Computed values

AsH3 adsorbed on Ir(111), with a quarter layer of O in fcc hollows (2×2) (coverage 0.98 per nm², intact) was studied in r²SCAN+rVV10, where its shortest As(adsorbate)-Ir(surface) bond length equals 2.38 Å and its largest adsorption-induced change in As-H bond length equals -0.015 Å.
Within r2SCAN, a Ga atom (with a share of the trapped electrons; neighbours O at 1.86, 1.92 and 1.94 Å; nearest metal Ga at 2.41 Å; 2.48 Å from the defect) at interstitial H (charge -1; as a hydroxyl; nearest metals Ga at 2.5 Å, Ga at 2.6 Å, Ga at 2.6 Å, Ga at 2.7 Å and Ga at 3.0 Å) in amorphous Ga2O3 (remark: a learned potential made the glass; metals trap two of the electrons, and in HSE06 such forms are almost never as stable as charge +1) is found to have a gain ΔNs in sphere-integrated s-state occupation, referenced to the same atom in the defect-free system of 0.15.
Within r²SCAN+rVV10, the surface obtained by adsorbing 6.0 HBr per nm² on bare a-InGaZnO4 (1.16 nm² surface cell) (remark: a rebuilt layer, which a real surface needn't reach; from a provisional projection; one patch of a glass that a learned potential made) is found to have an initial-state average ICOHP of the back bonds to O left unbroken, for surface Ga that gains 1 added Br neighbours of -6.00 eV and a final-state average ICOHP of the unbroken back bonds to O of surface Ga atoms having 1 added Br neighbors of -5.78 eV.
An N atom (bonded to H, C and N, and to Rh of the surface) of intact adsorbed benzotriazole on bare Rh(111) slab (surface concentration Γ = 1.01 nm⁻²) was studied in RPBE ΔSCF on r²SCAN+rVV10 geometries (remark: its lab check passed, but had no case like this), where its N 1s BE (vs. EF, one-point calibration to experiment) equals 400.26 eV.
Within r²SCAN + Boltzmann transport with a constant relaxation time, the zirconium copper silicide Zr3Cu4Si2 (P-62m) (crystal structure from r2SCAN) (remark: this method missed its lab check on Hall coefficients for a constant mean free path; a component's sign depends on the scattering that is assumed) is found to have a 295 K ordinary Hall coeff. (low field, B along a, − for electrons, + for holes) of -2.83 ×10⁻¹⁰ m³/C, a normal Hall coefficient at 295 K in a weak magnetic field parallel to c (negative for n-type conduction) of 1.51 ×10⁻¹⁰ m³/C and a directional mean of the ordinary Hall coefficient for ωcτ ≪ 1 at 295 K (RH < 0 for electrons) of -1.38 ×10⁻¹⁰ m³/C.
Within RPBE//r²SCAN+rVV10, the reaction AsH3(g) → AsH2* + H* (dissociative adsorption) at the two atoms of one dimer (bare Si and bare Si) on clean Si0.75Ge0.25(001)-2×1 (2.41 nm² cell) (remark: not checked against measurements; one random arrangement of the alloy) is found to have an adsorption energy before reaction, E(adsorbed) − E(separated) of -0.42 eV and an energy change on going from the separated reactants to the product of -1.82 eV.
Within HSE06 on r²SCAN geometries, an In atom (bonded to 5 O; to 6 O without the defect; 2.36 Å from the defect) at an O vacancy holding one H (charge +1; as H on metal; the missing O was bonded to 3 In; nearest metals In at 2.1 Å, In at 2.3 Å, In at 2.4 Å, In at 2.9 Å and Zn at 3.2 Å) in amorphous In-Ga-Zn oxide (In:Ga:Zn = 10:1:1) (remark: such values missed their lab check, which had only other elements; a learned potential made the glass) is found to have a ¹¹⁵In nuclear quadrupole coupling constant (C_Q) of -224 MHz.
gaseous SnCl3I (name: trichloroiodotin) was studied in r²SCAN-D4//ωB97X-D3(BJ) (remark: not checked against measurements; probably a little low, as the bonds to iodine come out too short), where its vertical electron affinity equals 1.56 eV and its anion vertical detachment energy equals 3.52 eV.
the lithium copper phosphide LiCu2P2 (I4/mmm) (crystal structure from r2SCAN) was studied in LAK + Boltzmann transport with a constant relaxation time (remark: the same calculation in r2SCAN missed its lab check on Hall coefficients for a constant mean free path), where its 295 K ordinary Hall coeff. (low field, B along a, − for electrons, + for holes) equals 2.58 ×10⁻¹⁰ m³/C, its normal Hall coefficient at 295 K in a weak magnetic field parallel to c (negative for n-type conduction) equals 1.51 ×10⁻¹⁰ m³/C and its directional mean of the ordinary Hall coefficient for ωcτ ≪ 1 at 295 K (RH < 0 for electrons) equals 2.22 ×10⁻¹⁰ m³/C.
Within B3LYP-D4/C-PCM, the second intermediate in the aqueous oxidation of the Ge-Si bond of Ge(SiH3)2F-SiH3 (a cluster model of SiGe) by HO2⁻ (3 further explicit waters, etchant at 1 mol/L, multistep oxidation; at this point: with the bond broken and nothing in its place) is found to have an interatomic distance r(Ge-Si) for the bond to the departing group of 4.399 Å.
an extra magnesium atom in a bond-switched, ordinary-density glassy SiO2 model (charge state +1, EF at midgap, averaged over the lowest-energy site of each cell) was studied in PBEsol on r²SCAN geometries (remark: not checked against measurements; the glass is a bond-switching model), where its E_sol (ref. bulk Mg) equals 0.70 eV and its formation energy with μ_Mg set to the energy of an isolated Mg atom equals -1.01 eV.
Within r²SCAN+rVV10, the reaction Mg-O + H2O → Mg-OH + H-O of one molecule with one Mg-O bond in non-crystalline MgAl2O4 (at one 2.05 Å bond picked as typical, with the attacked Mg bonded to 5 O, and the leaving O to 3 Al and 1 Mg at angles of 96°, 111° and 114° to the bond, in the product) (remark: a learned potential made the glass; other bonds change too; the attacked bond doesn't fully break) is found to have a Mg···O separation of the attacked centre and the leaving atom of 2.18 Å, a Mg(attacked)–O(molecule) distance of 2.35 Å, an interatomic distance between the reacting molecule's O and the migrating H of 2.07 Å and a distance between the leaving-group oxygen and the transferring hydrogen of 0.98 Å.
Within HSE06 on r²SCAN geometries, Si (Fd-3m) (in biaxial tension in (111), equal strains in the plane, free along its normal) (remark: not checked against measurements) is found to have an ideal biaxial tensile strength (estimated at the r2SCAN strain of maximum stress) of 19.6 GPa.
A Mg–vacancy defect pair (Mg_Si–V_C) in 4H-silicon carbide (4H polytype, charge +1, spin 1/2, on the hexagonal site of Si and the quasi-cubic site of C, about C1 symmetry, nucleus: Mg with 3 C at 2.08 to 2.21 Å, part of the defect, 2.21 Å from the atom with the most spin) was studied in DD-PBE0 on HSE06 geometries (remark: the isotropic part lacks core polarization), where its isotropic HFCC of magnesium-25 equals 8.16 MHz and its dipolar hyperfine constant b(²⁵Mg) with A∥ = a + 2b equals -3.25 MHz.
An inhibitor layer of benzotriazole (bound by benzotriazole → C6H4N3* + ½ H2) on bare Cu(111) (1.48 nm² cell) was studied in r²SCAN+rVV10 (remark: this method missed its lab check on layers' densities and losses), where its reaction energy per added molecule from 0 to 0.7 per nm² equals -1.03 eV, its reaction energy per added molecule from 0.7 to 1.3 per nm² equals -1.19 eV, its reaction energy per added molecule from 1.3 to 2 per nm² equals -1.34 eV, its reaction energy per added molecule from 2 to 2.7 per nm² equals -1.20 eV, its reaction energy per added molecule from 2.7 to 3.4 per nm² equals -1.33 eV and its reaction energy per added molecule from 3.4 to 4 per nm² equals -1.55 eV.
Within r²SCAN+rVV10, the band of the antisymmetric deformation of CH3 bonded to Si (6 modes per cell) at the reacting site after the step Si-H* + SiMe3(NMe2) → Si-SiMe3* + HNMe2 on H/Si0.5Ge0.5(100)-(2×1) with two H per dimer (one on each atom) (cell area 1.2 nm²) (remark: not checked against measurements; this method's intensities are noisy on Si and Ge, and weak ones by twofold or more; one random arrangement of the alloy; the product may have lower forms) is found to have an IIR per cell (E ⊥ surface) of 13 km/mol.
the reaction 1/2 [RhCl3]2(g) + 4 AlI3(g) → RhAl(s) + 3 AlClI2(g) + 3 I2(g) was studied in RPBE//rev-vdW-DF2 (remark: this method missed its lab check, putting depositions too far uphill), where its ZPE-uncorrected reaction energy (electronic energies only) equals -1.01 eV, its reaction Gibbs energy at 200 °C with all gaseous species at partial pressures of 1 bar equals -1.84 eV, its reaction Gibbs energy at 300 °C with all gaseous species at partial pressures of 1 bar equals -2.00 eV and its reaction Gibbs energy at 400 °C with all gaseous species at partial pressures of 1 bar equals -2.16 eV.
Within LAK on r²SCAN geometries, an In atom (bonded to 4 O; 3.25 Å from the defect) at interstitial H (charge -1; as a hydroxyl; nearest metals Zn at 2.5 Å, In at 2.6 Å, Zn at 2.6 Å, Zn at 2.9 Å and Zn at 3.0 Å) in a-In–Ga–Zn–O with cation ratio In:Ga:Zn = 1:1:2 (remark: such values missed their lab check, which had only other elements; a learned potential made the glass; it may ionize in a larger cell; metals trap two of the electrons, and in HSE06 such forms are almost never as stable as charge +1; includes a lasting rearrangement of the glass) is found to have a ¹¹⁵In nuclear quadrupole coupling constant (C_Q) of -235 MHz.
Within r2SCAN, a vacancy of Si in β-Si3N4 (P63/m) (in its lowest form at each charge) (remark: not checked against measurements) is found to have a minimum eigenvalue of the elastic dipole tensor P(q = -2), electron chemical potential at the VBM (positive for a defect that expands the host) of -9.7 eV, a P2 (principal elastic dipole components ordered P1 ≤ P2 ≤ P3, positive = expansive), q = -2, EF = E_VBM of 1.1 eV and a largest principal value of the elastic dipole tensor in charge state -2 with the Fermi level at the VBM (positive for lattice expansion) of 4.8 eV.
the gas-phase reaction SiMe3(OPh) → SiMe3 + OPh was studied in r²SCAN-D4//PBE0-D3(BJ) (remark: not checked against measurements), where its enthalpy of bond dissociation at 298 K equals 392.9 kJ/mol.
The reaction O-H* + Ta(NMe2)5 → O-Ta(NMe2)4* + HNMe2 (Ta(NMe2)5 = pentakis(dimethylamido)tantalum) at a full inhibitor layer of acetic acid (bound by AcOH + OH* → C2H3O2* + H2O; 3.4 per nm²) on amorphous SiO2 surface with an OH density of 4.1 nm⁻² (1.45 nm² supercell) was studied in r²SCAN+rVV10 (remark: not checked against measurements; one patch of a glass that a learned potential made; the slab has a lower form), where its transition-state energy referenced to the reactants at infinite separation equals 0.60 eV, its surface reaction barrier starting from the adsorbed state equals 1.39 eV, its ΔE‡ shift of the TS level by the inhibitor (inhibited − uninhibited, best site on each) equals 1.82 eV and its E(separated products) − E(separated reactants) equals -0.19 eV.
Within r²SCAN-D4//ωB97X-D3(BJ), the gas-phase dissociative electron attachment e⁻ + Fe(CO)4(NCMe) → Fe(CO)4⁻ + MeCN (NCMe: acetonitrile) (remark: not checked against measurements; the double hybrid and the other functionals disagree) is found to have a thermochemical onset at 0 K of -1.42 eV.
Within r2SCAN, a Zn atom (bonded to 4 O; 2.92 Å from the defect) at an O vacancy (charge 0; the missing O was bonded to 1 In, 1 Ga and 2 Zn; nearest metals Ga at 1.7 Å, In at 1.8 Å, Zn at 1.9 Å, Zn at 2.8 Å and Zn at 2.9 Å) in a-In–Ga–Zn–O with cation ratio In:Ga:Zn = 5:1:6 (remark: such values missed their lab check; a learned potential made the glass) is found to have a ⁶⁷Zn quadrupolar coupling constant C_Q of 22.4 MHz and a quadrupolar asymmetry parameter ηQ of 0.48.
gaseous C2HF (name: fluoroacetylene) was studied in r²SCAN-D4//ωB97X-D3(BJ), where its adiabatic ionisation energy equals 10.84 eV.
Within r2SCAN, Pd at the coincidence interface of Cu(111) with Ta-terminated WC-type TaN(0001) (one solute atom per 0.66 nm², matched at 4:3 surface cells, rotated by 30°, TaN strained by -0.6% and -0.6%) (remark: not checked against measurements; an idealized interface, with no sites tried inside the TaN; the host has moments that may be an artifact; the conductor would break within itself first) is found to have a ΔE_seg^s, bulk Cu substitutional site → TaN fracture surface (negative if segregation is favored) of -0.73 eV.
Within r2SCAN, an unsupported (111) film with a thickness of 1.84 nm, made of cobalt disilicide (Fm-3m) (18 atomic planes, both surfaces ending in Si 0.77 Å above the adjacent Co plane as cut, ordered O overlayer adsorbed on the upper surface at a coverage of 8.2 atoms nm⁻²) is found to have an O height above the topmost atom of the film of 1.01 Å and a d_min(O_ads–Si) of 1.60 Å.
the reaction MgBr(OH)(g) + e⁻ → MgBr⁺(g) + OH⁻(g) + e⁻ was studied in B2GP-PLYP-D3(BJ)//ωB97X-D3(BJ) (remark: not checked against measurements), where its thermochemical onset at 0 K equals 10.47 eV.
Within RPBE on r²SCAN+rVV10 geometries, a wurtzite-type Al0.67Sc0.33N(0001) capacitor with Ti-terminated TiN(111) electrodes at zero bias (8 cation planes thick, ordered alloy with zigzag chains of the rarer cation, rock-salt TiN strained to fit the film, abrupt single-domain model, with 1 N added for each outermost cation at its top interface, polarized toward the top interface) (remark: not checked against measurements; the electrode is strained by up to 5.6%; includes any change in the interface's reconstruction) is found to have an uncorrected reaction energy for N uptake by the stoichiometric interface from N2 at 0 K of -1.88 eV per N added.
the gas-phase reaction CoCl2(tmeda) → CoCl2 + tmeda (tmeda: tetramethylethylenediamine) was studied in ωB97M(2)//PBE0-D3(BJ) (remark: not checked against measurements), where its enthalpy of bond dissociation at 298 K equals 226.2 kJ/mol.
Within DD-PBE0 on HSE06 geometries, Mg on Ti's site in anatase TiO2 (I41/amd) (charge -1, spin 1/2, about C2v symmetry, nucleus: Mg with 6 O at 2.01 to 2.18 Å, part of the defect, 2.18 Å from the atom with the most spin) (remark: this charge is never the stable one) is found to have a ²⁵Mg nuclear quadrupole coupling constant of 4.72 MHz and a N↑ − N↓ in the atom's Voronoi cell of -0.002 electrons.
the reaction Ru(dmbd)(CO)3* → Ru(CO)3* + dmbd* on Ru(0001) precovered with 7.5 H per nm² (1.59 nm² cell, dmbd: 2,3-dimethylbutadiene) was studied in optB88-vdW//rev-vdW-DF2 (remark: the same calculation in rev-vdW-DF2 missed its lab check on clean surfaces' barriers; the clean surface's value is doubtful; DFT didn't follow the whole path), where its ΔEa,app (covered − clean), with gas-phase reference states equals 0.35 eV.
Within ωB97X-D3(BJ), the gas-phase silylation Mo(CH2CHCH2)Cp(CO)2 + SiH4 → Mo(SiH3)Cp(CO)2 + CH3CHCH2 is found to have a length of the newly formed Mo–Si bond in the first product of 2.31 Å, a MBO of the newly formed Mo–Si bond in product 1 of 1.09, a partial atomic charge (Hirshfeld) on Mo in product 1 of 0.25 e, a distance between the newly bonded H and C atoms in the second product of 1.10 Å and a Mayer bond order of the new H-C bond in the second product of 0.96.